| Crystal | Symmetry | Case | Theory | Remark | Length of the most stretched Hf–O bond at 7.9% shear strain [angstrom] |
|---|---|---|---|---|---|
| hafnium dioxide (HfO2) | Pca2_1, #29 | polar orthorhombic phase (b < c < a), resolved shear on (001) in [100], other stresses zero | DFT-r2SCAN | past the peak, where the crystal may have given way | 2.493 |